Calculated properties

Compound & Space group & Functional & Remark & Result \\
\hline
Ag$_2$Al$_2$Se$_2$TeS & P1, no. 1 & mBEEF & - & average electron effective mass 0.19 m_e \\
Ba$_2$ZnF$_6$ & P-3m1, no. 164 & r2SCAN & doubtful & hole conductivity effective mass (directional harmonic mean) 3.511 m_e \\